Relaxed structures from a DFT study of these cases:
- C on O's site with added H near the interface of amorphous Al2O3 on β-Ga2O3(-201)
- C on O's site near the interface of amorphous Al2O3 on β-Ga2O3(-201)

They can include metastable forms and reference structures, such as a clean host or a free molecule. Learned potentials proposed many of the starting structures, and made any amorphous part.

A periodic cell (Al48CGa60O161, charge +1, net moment 1 μB), relaxed in HSE06:
270
Lattice="10.5862 0 0 0.3246 10.5813 0 0 0 25.3893" pbc="T T T"
Al 0.468 9.95 0.024
Ga 5.975 8.694 0.109
Ga 3.677 6.667 0.199
Ga 9.887 2.268 0.347
Ga 7.847 0.149 0.429
Ga 1.696 4.246 0.43
O 3.382 4.863 0.818
O 5.45 6.95 0.768
O 7.605 9.087 1.043
O 1 2.681 1.082
O 0.405 5.525 1.071
O 4.774 9.956 1.12
O 9.605 0.475 1.184
O 6.223 4.013 1.168
O 8.394 6.116 1.173
O 6.663 1.427 1.29
O 3.901 1.915 1.25
O 2.617 7.692 1.284
O 10.488 8.502 1.327
O 1.861 10.436 1.32
O 8.84 3.374 1.449
Ga 6.461 5.885 1.981
Ga 4.346 3.769 2.077
Ga 3.219 9.28 2.148
Ga 2.091 1.609 2.227
Ga 1.047 7.186 2.232
Ga 8.706 8.036 2.178
Ga 5.088 0.795 2.416
Ga 7.286 2.896 2.486
Ga 9.382 4.948 2.489
Ga 10.852 10.116 2.63
O 4.954 5.316 3.109
O 7.139 7.346 3.124
O 2.782 3.217 3.161
O 3.344 0.395 3.312
O 9.901 6.725 3.261
O 5.533 2.52 3.366
O 7.689 4.604 3.403
O 2.084 6.038 3.43
O 4.294 8.187 3.406
O 1.5 8.836 3.398
O 0.644 1.085 3.48
O 9.257 9.471 3.47
O 10.542 3.943 3.579
O 6.462 10.264 3.556
O 8.328 1.783 3.657
Ga 3.797 6.495 3.934
Ga 6.004 8.518 3.941
Ga 10.033 2.275 4.131
Ga 1.679 4.364 4.06
Ga 7.804 0.121 4.189
Ga 9.777 6.896 5.127
Ga 3.235 0.514 5.159
Ga 5.42 2.641 5.212
Ga 7.608 4.729 5.243
Ga 1.415 8.946 5.23
O 9.303 5.224 5.735
O 0.875 7.279 5.739
O 3.102 9.421 5.742
O 4.938 0.958 5.78
O 5.893 8.635 5.843
O 7.087 3.061 5.889
O 1.535 4.488 5.934
O 3.69 6.598 5.857
O 2.125 1.713 5.978
O 9.933 2.4 5.986
O 4.267 3.833 5.958
O 6.456 5.937 5.955
O 8.632 8.073 5.962
O 10.827 10.16 5.95
O 7.636 0.321 6.069
Ga 6.244 10.257 6.79
Ga 4.877 5.396 6.927
Ga 4.087 8.318 6.945
Ga 0.575 1.115 6.965
Ga 8.267 2.071 7.044
Ga 2.72 3.253 6.987
Ga 10.374 4.173 6.97
Ga 1.926 6.232 6.953
Ga 7.098 7.442 6.966
Ga 9.286 9.585 6.993
O 9.404 0.735 7.93
O 4.76 9.884 7.932
O 0.965 2.895 7.995
O 8.837 3.639 7.996
O 3.133 5.01 7.993
O 0.4 5.675 8.018
O 5.299 7.14 7.964
O 2.55 7.766 7.963
O 7.464 9.271 7.984
O 1.617 0.047 8.2
O 3.835 2.164 8.185
O 5.925 4.406 8.22
O 8.133 6.437 8.227
O 10.324 8.518 8.207
Ga 3.31 0.494 8.78
O 6.971 1.901 8.781
Ga 7.638 4.769 8.81
Ga 9.825 6.859 8.811
Ga 1.425 8.964 8.787
Ga 5.329 2.852 8.93
Ga 9.251 0.812 9.812
Ga 5.149 7.242 9.841
Ga 0.741 3.035 9.854
Ga 2.944 5.151 9.864
Ga 7.332 9.362 9.866
C 7.639 1.847 10.026
O 0.318 1.322 10.378
O 2.441 3.472 10.402
O 4.637 5.584 10.438
O 6.844 7.67 10.396
O 9.066 9.704 10.373
O 3.103 0.63 10.625
O 3.97 8.414 10.612
O 1.256 9.079 10.636
O 6.083 10.495 10.583
O 5.14 2.867 10.742
O 10.171 4.225 10.655
O 7.458 4.885 10.67
O 1.802 6.337 10.669
O 9.657 6.966 10.672
Ga 1.337 0.262 11.623
Ga 6.402 1.504 11.59
Ga 4.591 9.955 11.636
Ga 3.466 2.433 11.708
Ga 0.249 5.771 11.684
Ga 7.843 6.667 11.707
Ga 2.436 7.863 11.673
Ga 10.066 8.716 11.684
Ga 8.626 3.812 11.783
Ga 5.621 4.546 11.77
O 1.926 1.805 12.63
O 10.674 10.286 12.611
O 4.706 1.181 12.71
O 9.643 2.539 12.73
O 6.93 3.332 12.736
O 4.06 3.976 12.73
O 6.285 6.084 12.695
O 8.486 8.185 12.662
O 2.853 9.607 12.674
O 7.489 0.443 12.775
O 9.084 5.443 12.798
O 0.659 7.536 12.796
O 5.647 8.901 12.84
O 1.24 4.672 12.866
O 3.426 6.843 12.967
Ga 9.171 0.876 13.346
Ga 0.744 2.987 13.367
Ga 7.324 9.367 13.417
Ga 2.895 5.165 13.498
Ga 5.121 7.273 13.492
Al 2.772 9.737 14.447
Al 4.645 1.22 14.52
Al 6.872 3.389 14.551
Al 9.124 5.518 14.633
Al 0.542 7.658 14.619
O 4.427 10.162 14.935
O 6.277 1.765 14.98
O 1.269 0.245 15.141
O 8.542 3.883 15.052
O 10.76 5.993 15.129
O 9.054 0.979 15.172
O 0.68 2.886 15.185
O 5.653 4.54 15.221
O 2.144 8.245 15.171
O 2.844 5.056 15.297
O 7.991 6.69 15.331
O 5.317 7.381 15.327
O 7.24 9.507 15.253
O 3.498 2.318 15.36
O 9.96 8.768 15.406
Al 6.415 6.083 15.939
Al 1.823 1.715 15.999
Al 7.277 0.69 16.121
Al 4.038 3.901 16.12
Al 9.624 2.742 16.208
Al 5.543 9.07 16.174
Al 10.476 10.367 16.174
Al 8.437 8.309 16.44
Al 1.354 5.184 16.48
O 5.615 0.147 17.05
O 7.947 2.288 17.03
Al 2.318 8.334 16.98
O 0.082 1.385 17.115
O 10.483 4.177 17.179
O 8.692 10.225 17.241
O 6.732 8.097 17.344
O 3.929 9.066 17.259
O 6.914 5.259 17.404
O 1.482 6.807 17.358
O 2.576 1.046 17.54
O 2.645 4.199 17.456
O 1.014 9.477 17.453
O 5.081 3.524 17.672
O 9.289 7.203 17.712
Al 4.068 0.158 17.914
Al 6.962 3.411 18.083
Al 1.052 0.444 18.286
Al 8.196 5.949 18.37
Al 3.81 4.127 18.743
Al 0.307 7.425 18.699
Al 7.775 0.528 18.836
Al 10.208 4.107 18.914
O 8.457 4.257 18.969
Al 6.615 8.271 19.121
O 6.619 1.916 19.159
O 10.683 5.749 19.558
O 2.098 7.915 19.628
O 4.356 0.45 19.663
O 4.168 5.571 19.678
O 7.468 6.806 19.729
O 4.913 8.346 19.717
O 7.535 9.628 19.719
O 9.125 0.685 19.903
O 0.448 2.875 19.859
O 10.295 8.59 19.928
O 1.149 0.183 19.954
O 3.479 2.943 20.01
Al 3.599 7.184 20.129
Al 5.21 2.069 20.279
Al 1.925 3.067 20.817
Al 1.226 9.114 20.841
Al 4.405 9.72 20.793
Al 10.513 1.277 20.908
Al 9.052 9.602 20.874
O 5.804 3.721 20.974
Al 5.024 5.302 21.347
Al 0.315 5.818 21.306
Al 7.979 6.493 21.401
O 1.655 4.658 21.666
O 9.232 5.234 21.847
O 4.085 6.866 21.811
O 2.906 9.433 21.765
O 8.646 8.026 21.924
O 10.593 10.241 21.925
O 5.404 1.476 21.976
O 1.556 1.827 21.956
O 0.898 7.314 22.006
O 6.402 6.243 22.084
O 5.527 9.326 22.09
O 9.483 2.206 22.25
O 8.14 10.53 22.343
Al 6.153 0.068 22.754
Al 5.602 3.136 22.761
O 4.285 4.41 22.772
Al 5.479 7.65 22.822
Al 8.884 3.734 22.906
Al 9.261 0.643 23.217
Al 2.642 4.763 23.16
O 7.187 3.695 23.496
Al 3.101 9.414 23.552
Al 1.731 1.725 23.675
Al 0.974 7.372 23.733
Al 8.626 8.306 23.666
O 6.917 7.98 23.986
O 3.047 0.536 24.107
O 2.052 3.414 24.145
O 2.192 6.132 24.216
O 9.861 7.048 24.25
O 4.264 8.163 24.19
O 1.526 8.952 24.267
O 0.235 1.033 24.366
O 5.27 2.419 24.414
O 9.737 4.14 24.427
O 9.417 9.732 24.417
O 6.186 10.502 24.509
O 8.257 1.676 24.7
Al 4.484 0.976 25.143
Al 6.82 2.874 25.141
Al 9.588 5.66 25.3

A periodic cell (Al48CGa60O161, net moment 2 μB), relaxed in HSE06:
270
Lattice="10.5862 0 0 0.3246 10.5813 0 0 0 25.3893" pbc="T T T"
Al 0.463 9.935 0.023
Ga 5.97 8.684 0.112
Ga 3.677 6.654 0.21
Ga 9.877 2.251 0.348
Ga 7.835 0.144 0.418
Ga 1.689 4.233 0.435
O 3.377 4.851 0.811
O 5.449 6.939 0.764
O 7.608 9.075 1.018
O 0.989 2.666 1.07
O 0.402 5.515 1.062
O 4.765 9.95 1.099
O 9.596 0.464 1.169
O 3.886 1.905 1.236
O 6.21 4.013 1.156
O 8.395 6.13 1.162
O 6.653 1.431 1.257
O 2.615 7.686 1.281
O 10.491 8.489 1.308
O 1.849 10.423 1.312
O 8.818 3.383 1.411
Ga 6.454 5.886 2.007
Ga 4.341 3.758 2.078
Ga 2.077 1.598 2.225
Ga 1.043 7.182 2.238
Ga 8.692 8.024 2.176
Ga 3.217 9.271 2.156
Ga 5.069 0.789 2.411
Ga 7.27 2.898 2.475
Ga 9.379 4.945 2.475
Ga 10.848 10.104 2.623
O 2.762 3.211 3.147
O 4.939 5.309 3.108
O 7.117 7.361 3.135
O 3.318 0.381 3.293
O 5.508 2.52 3.332
O 9.899 6.711 3.256
O 7.671 4.632 3.36
O 2.081 6.024 3.421
O 4.294 8.178 3.41
O 1.495 8.823 3.395
O 9.254 9.45 3.434
O 0.624 1.079 3.467
O 6.456 10.249 3.5
O 8.328 1.762 3.589
O 10.528 3.927 3.56
Ga 3.79 6.489 3.951
Ga 5.99 8.53 4.008
Ga 7.793 0.1 4.144
Ga 10.009 2.264 4.136
Ga 1.663 4.354 4.064
Ga 9.773 6.864 5.13
Ga 3.212 0.505 5.152
Ga 5.393 2.633 5.194
Ga 7.576 4.753 5.211
Ga 1.411 8.926 5.234
O 4.91 0.944 5.71
O 7.09 3.067 5.744
O 9.281 5.193 5.721
O 0.872 7.255 5.727
O 3.092 9.412 5.735
O 1.513 4.471 5.93
O 3.687 6.587 5.858
O 8.627 8.034 5.95
O 5.881 8.692 5.892
O 10.822 10.138 5.942
O 7.696 0.243 5.982
O 2.086 1.698 5.966
O 9.888 2.381 5.983
O 4.244 3.821 5.955
O 6.432 5.943 5.961
Ga 4.869 5.368 6.945
Ga 4.118 8.339 6.937
Ga 0.524 1.107 6.954
Ga 8.124 2.01 7.007
Ga 2.691 3.238 6.98
Ga 10.305 4.128 6.984
Ga 1.914 6.216 6.953
Ga 7.069 7.48 6.964
Ga 9.262 9.569 6.956
Ga 6.272 10.47 6.97
O 9.37 0.725 7.929
O 2.546 7.763 7.946
O 6.554 1.443 7.991
O 0.922 2.892 7.992
O 8.735 3.566 7.997
O 3.116 5.013 7.985
O 0.357 5.651 7.999
O 5.29 7.118 7.973
O 7.472 9.228 7.987
O 4.727 9.885 7.972
O 1.568 0.035 8.192
O 3.736 2.18 8.216
O 5.905 4.31 8.224
O 8.098 6.413 8.224
O 10.301 8.499 8.195
Ga 3.249 0.496 8.764
Ga 5.415 2.637 8.802
Ga 7.589 4.751 8.814
Ga 9.79 6.842 8.793
Ga 1.404 8.942 8.767
Ga 9.285 0.829 9.785
Ga 5.179 7.257 9.837
Ga 0.77 3.032 9.855
Ga 2.98 5.147 9.852
Ga 7.365 9.386 9.854
O 0.385 1.309 10.363
O 2.469 3.476 10.402
O 4.664 5.599 10.43
O 6.86 7.709 10.416
O 9.089 9.738 10.373
C 8.046 2.09 10.524
O 5.879 0.001 10.634
O 3.147 0.632 10.628
O 4.015 8.435 10.623
O 1.275 9.073 10.628
O 5.256 2.797 10.666
O 10.204 4.222 10.655
O 7.455 4.925 10.683
O 1.834 6.332 10.67
O 9.672 6.969 10.664
Ga 1.37 0.271 11.629
Ga 4.65 9.979 11.614
Ga 6.425 1.573 11.719
Ga 3.512 2.43 11.658
Ga 8.63 3.733 11.749
Ga 5.671 4.56 11.726
Ga 0.263 5.761 11.675
Ga 7.873 6.66 11.702
Ga 2.462 7.869 11.659
Ga 10.094 8.725 11.667
O 1.977 1.816 12.633
O 10.704 10.292 12.614
O 4.73 1.203 12.733
O 4.097 3.981 12.664
O 6.305 6.104 12.697
O 8.519 8.188 12.66
O 2.878 9.615 12.669
O 7.515 0.462 12.849
O 9.698 2.581 12.835
O 6.885 3.36 12.797
O 9.096 5.421 12.787
O 0.676 7.538 12.789
O 5.673 8.932 12.848
O 1.277 4.687 12.868
O 3.451 6.857 12.964
Ga 9.218 0.898 13.348
Ga 0.811 3.002 13.389
Ga 7.361 9.363 13.419
Ga 2.943 5.166 13.469
Ga 5.147 7.292 13.477
Al 2.785 9.743 14.438
Al 4.656 1.229 14.538
Al 6.866 3.41 14.588
Al 9.129 5.511 14.614
Al 0.553 7.655 14.603
O 4.437 10.171 14.947
O 6.283 1.777 15.017
O 1.288 0.253 15.145
O 8.539 3.892 15.089
O 10.764 5.992 15.124
O 9.079 0.986 15.186
O 0.724 2.909 15.215
O 5.647 4.561 15.247
O 2.153 8.251 15.162
O 2.859 5.053 15.275
O 8.004 6.692 15.329
O 5.328 7.395 15.319
O 7.258 9.504 15.26
O 3.515 2.325 15.374
O 9.978 8.767 15.403
Al 1.843 1.718 16.012
Al 6.425 6.105 15.951
Al 7.303 0.685 16.118
Al 4.047 3.915 16.122
Al 9.639 2.74 16.212
Al 5.556 9.071 16.169
Al 10.494 10.366 16.174
Al 8.454 8.306 16.433
Al 1.359 5.177 16.458
Al 2.328 8.329 16.966
O 5.632 0.133 17.063
O 0.101 1.383 17.123
O 7.967 2.273 17.058
O 10.491 4.18 17.186
O 8.71 10.215 17.24
O 1.495 6.803 17.349
O 6.741 8.08 17.339
O 3.939 9.059 17.259
O 2.66 4.208 17.447
O 6.926 5.259 17.408
O 2.593 1.041 17.549
O 1.028 9.473 17.453
O 5.092 3.522 17.683
O 9.303 7.202 17.711
Al 4.081 0.146 17.916
Al 6.972 3.409 18.093
Al 1.066 0.437 18.288
Al 8.209 5.949 18.369
Al 3.815 4.125 18.743
Al 0.322 7.424 18.695
Al 7.785 0.534 18.826
Al 10.216 4.108 18.916
O 8.465 4.258 18.977
Al 6.623 8.27 19.115
O 6.624 1.915 19.167
O 10.694 5.749 19.558
O 2.102 7.91 19.627
O 4.36 0.447 19.664
O 4.171 5.569 19.677
O 7.477 6.808 19.726
O 4.919 8.344 19.711
O 7.543 9.629 19.708
O 9.135 0.684 19.895
O 0.455 2.875 19.86
O 10.301 8.587 19.924
O 1.157 0.178 19.955
O 3.478 2.942 20.008
Al 3.605 7.183 20.125
Al 5.212 2.067 20.278
Al 1.928 3.066 20.821
Al 1.229 9.109 20.843
Al 4.41 9.716 20.793
Al 10.518 1.274 20.907
Al 9.056 9.604 20.868
O 5.803 3.719 20.972
Al 5.025 5.3 21.347
Al 0.317 5.817 21.307
Al 7.982 6.494 21.398
O 1.657 4.657 21.668
O 9.232 5.233 21.837
O 4.09 6.866 21.806
O 2.912 9.427 21.763
O 8.647 8.027 21.922
O 10.596 10.239 21.919
O 5.403 1.473 21.972
O 1.56 1.824 21.956
O 0.901 7.315 22.002
O 6.404 6.24 22.078
O 5.538 9.322 22.081
O 9.487 2.205 22.241
O 8.143 10.537 22.327
Al 6.158 0.067 22.747
Al 5.602 3.132 22.762
O 4.284 4.407 22.768
Al 5.482 7.648 22.822
Al 8.884 3.73 22.902
Al 9.261 0.642 23.215
Al 2.642 4.757 23.166
O 7.187 3.69 23.491
Al 3.104 9.408 23.553
Al 1.73 1.718 23.677
Al 0.977 7.367 23.732
Al 8.625 8.296 23.667
O 6.917 7.971 23.981
O 3.049 0.53 24.098
O 2.051 3.407 24.144
O 2.195 6.131 24.21
O 9.863 7.041 24.238
O 4.268 8.16 24.183
O 1.527 8.948 24.258
O 0.234 1.023 24.357
O 5.268 2.412 24.405
O 9.742 4.149 24.408
O 9.417 9.725 24.401
O 6.19 10.496 24.498
O 8.26 1.666 24.68
Al 4.487 0.966 25.142
Al 6.817 2.868 25.145
Al 9.585 5.657 25.295

A periodic cell (Al48CGa60O161, charge -1, net moment 1 μB), relaxed in HSE06:
270
Lattice="10.5862 0 0 0.3246 10.5813 0 0 0 25.3893" pbc="T T T"
Al 0.462 9.938 0.023
Ga 5.967 8.687 0.111
Ga 3.675 6.657 0.217
Ga 7.832 0.149 0.417
Ga 9.873 2.253 0.35
Ga 1.687 4.236 0.441
O 3.376 4.853 0.809
O 5.448 6.941 0.76
O 7.61 9.076 1.01
O 0.987 2.665 1.065
O 0.403 5.518 1.058
O 4.763 9.954 1.096
O 9.594 0.467 1.165
O 3.884 1.908 1.236
O 6.204 4.018 1.158
O 8.394 6.133 1.16
O 6.65 1.437 1.253
O 2.611 7.693 1.279
O 10.491 8.493 1.304
O 1.847 10.426 1.308
O 8.807 3.389 1.401
Ga 6.449 5.888 2.013
Ga 4.338 3.762 2.084
Ga 2.073 1.6 2.227
Ga 1.041 7.189 2.246
Ga 8.69 8.028 2.176
Ga 3.214 9.275 2.162
Ga 5.063 0.794 2.419
Ga 7.266 2.902 2.482
Ga 9.372 4.95 2.48
Ga 10.844 10.108 2.623
O 2.755 3.217 3.14
O 4.932 5.316 3.107
O 7.112 7.367 3.128
O 3.312 0.383 3.291
O 5.502 2.524 3.332
O 9.896 6.717 3.252
O 7.665 4.637 3.359
O 2.082 6.023 3.414
O 4.294 8.176 3.401
O 1.49 8.829 3.396
O 9.249 9.455 3.425
O 0.618 1.084 3.46
O 10.528 3.923 3.545
O 6.459 10.246 3.488
O 8.331 1.758 3.576
Ga 3.786 6.493 3.964
Ga 5.987 8.532 4.014
Ga 7.791 0.102 4.149
Ga 10.007 2.266 4.144
Ga 1.659 4.357 4.069
Ga 9.768 6.872 5.136
Ga 3.2 0.507 5.16
Ga 5.387 2.636 5.205
Ga 7.57 4.757 5.221
Ga 1.399 8.934 5.245
O 4.906 0.939 5.687
O 7.091 3.062 5.725
O 9.284 5.192 5.698
O 0.874 7.254 5.711
O 3.09 9.406 5.72
O 4.235 3.828 5.949
O 1.51 4.475 5.926
O 3.682 6.589 5.861
O 8.618 8.044 5.937
O 5.873 8.69 5.889
O 10.809 10.149 5.939
O 7.688 0.244 5.978
O 2.071 1.704 5.955
O 9.883 2.386 5.98
O 6.421 5.949 5.953
Ga 4.108 8.341 6.947
Ga 0.509 1.117 6.972
Ga 8.115 2.017 7.022
Ga 2.683 3.24 6.986
Ga 10.297 4.135 6.987
Ga 4.863 5.37 6.959
Ga 1.907 6.222 6.963
Ga 7.065 7.481 6.969
Ga 9.25 9.58 6.971
Ga 6.261 10.473 6.971
O 9.352 0.737 7.939
O 2.529 7.776 7.937
O 6.527 1.453 7.961
O 0.917 2.894 7.986
O 8.721 3.589 7.969
O 3.111 5.016 7.992
O 0.348 5.662 7.979
O 5.283 7.118 7.981
O 7.465 9.225 7.978
O 4.711 9.891 7.951
O 1.567 0.033 8.175
O 3.734 2.172 8.196
O 5.906 4.308 8.21
O 8.102 6.41 8.204
O 10.299 8.495 8.178
Ga 3.243 0.497 8.77
Ga 5.407 2.642 8.812
Ga 7.583 4.755 8.832
Ga 9.786 6.843 8.802
Ga 1.388 8.953 8.775
Ga 9.212 0.886 9.82
Ga 0.773 3.023 9.861
Ga 2.988 5.132 9.875
Ga 5.185 7.236 9.861
Ga 7.369 9.361 9.854
O 0.37 1.302 10.349
O 2.475 3.457 10.399
O 4.673 5.577 10.446
O 6.868 7.689 10.417
O 9.088 9.735 10.357
O 3.123 0.614 10.623
C 8.011 2.126 10.579
O 10.261 4.27 10.625
O 4.005 8.41 10.631
O 1.272 9.071 10.629
O 6.139 10.502 10.59
O 5.205 2.793 10.653
O 7.452 4.978 10.676
O 1.843 6.327 10.678
O 9.687 6.985 10.659
Ga 1.353 0.276 11.621
Ga 6.472 1.486 11.571
Ga 8.663 3.644 11.606
Ga 4.63 9.963 11.624
Ga 3.528 2.417 11.662
Ga 0.261 5.759 11.689
Ga 7.882 6.629 11.717
Ga 2.455 7.861 11.664
Ga 10.083 8.73 11.658
Ga 5.699 4.528 11.756
O 1.985 1.807 12.639
O 10.693 10.296 12.613
O 4.736 1.171 12.705
O 4.096 3.968 12.681
O 6.304 6.105 12.718
O 8.522 8.174 12.662
O 2.871 9.61 12.672
O 6.88 3.4 12.805
O 9.123 5.427 12.778
O 0.683 7.544 12.789
O 7.494 0.436 12.877
O 9.715 2.6 12.876
O 1.286 4.686 12.883
O 5.664 8.923 12.865
O 3.444 6.857 12.982
Ga 9.195 0.916 13.326
Ga 0.824 2.998 13.398
Ga 7.361 9.342 13.42
Ga 2.952 5.158 13.472
Ga 5.143 7.283 13.483
Al 2.795 9.741 14.435
Al 4.678 1.224 14.502
Al 6.873 3.406 14.558
Al 9.137 5.492 14.592
Al 0.558 7.647 14.595
O 6.293 1.775 15.031
O 4.446 10.174 14.956
O 8.539 3.884 15.119
O 0.183 5.985 15.13
O 1.297 0.245 15.155
O 9.084 0.986 15.185
O 0.749 2.913 15.234
O 2.159 8.247 15.161
O 5.651 4.548 15.255
O 2.87 5.05 15.283
O 8.016 6.676 15.332
O 5.333 7.385 15.332
O 7.264 9.485 15.268
O 3.534 2.314 15.368
O 9.988 8.759 15.403
Al 6.432 6.086 15.939
Al 1.866 1.714 16.006
Al 7.319 0.672 16.102
Al 4.06 3.906 16.114
Al 9.648 2.729 16.209
Al 5.569 9.062 16.168
Al 10.499 10.363 16.165
Al 1.363 5.164 16.45
Al 8.46 8.299 16.423
Al 2.337 8.32 16.957
O 5.652 0.118 17.081
O 0.105 1.371 17.128
O 7.983 2.239 17.1
O 10.495 4.175 17.193
O 8.726 10.202 17.233
O 6.753 8.074 17.345
O 3.945 9.052 17.264
O 2.663 4.195 17.45
O 6.922 5.255 17.412
O 1.509 6.795 17.355
O 2.603 1.036 17.549
O 1.036 9.456 17.459
O 5.096 3.515 17.691
O 9.31 7.2 17.713
Al 4.092 0.142 17.911
Al 6.975 3.408 18.092
Al 1.076 0.426 18.279
Al 8.205 5.956 18.362
Al 3.818 4.124 18.739
Al 0.327 7.431 18.685
Al 7.795 0.559 18.796
Al 10.217 4.116 18.916
O 8.467 4.269 18.983
Al 6.634 8.284 19.109
O 6.624 1.926 19.183
O 10.702 5.755 19.56
O 2.109 7.915 19.638
O 4.36 0.451 19.665
O 4.175 5.57 19.678
O 7.481 6.817 19.725
O 4.929 8.348 19.714
O 7.549 9.647 19.698
O 9.134 0.695 19.889
O 0.452 2.886 19.87
O 10.306 8.593 19.923
O 1.159 0.186 19.952
O 3.481 2.95 20.016
Al 3.614 7.187 20.12
Al 5.211 2.072 20.28
Al 1.929 3.074 20.823
Al 1.231 9.117 20.839
Al 4.412 9.72 20.791
Al 10.517 1.283 20.897
Al 9.056 9.618 20.853
O 5.804 3.725 20.984
Al 5.026 5.305 21.349
Al 0.32 5.825 21.305
Al 7.985 6.503 21.393
O 1.659 4.664 21.673
O 9.234 5.241 21.838
O 4.094 6.873 21.804
O 2.914 9.437 21.765
O 8.646 8.037 21.918
O 10.597 10.249 21.913
O 5.399 1.48 21.977
O 1.563 1.831 21.958
O 0.9 7.32 22.006
O 6.408 6.246 22.077
O 5.54 9.328 22.08
O 9.487 2.213 22.24
O 8.143 10.546 22.324
Al 6.159 0.074 22.746
Al 5.603 3.139 22.767
O 4.286 4.418 22.777
Al 5.484 7.655 22.819
Al 8.884 3.738 22.901
Al 9.263 0.647 23.211
Al 2.643 4.763 23.17
O 7.188 3.697 23.497
Al 3.105 9.415 23.553
Al 1.731 1.723 23.678
Al 0.976 7.373 23.734
Al 8.626 8.302 23.663
O 6.917 7.976 23.979
O 3.051 0.537 24.1
O 2.052 3.413 24.146
O 2.198 6.14 24.21
O 9.862 7.046 24.238
O 4.27 8.169 24.181
O 1.528 8.954 24.257
O 0.235 1.027 24.355
O 5.27 2.417 24.41
O 9.744 4.156 24.404
O 9.419 9.729 24.395
O 6.192 10.501 24.497
O 8.26 1.669 24.677
Al 4.49 0.969 25.147
Al 6.819 2.873 25.153
Al 9.586 5.661 25.296
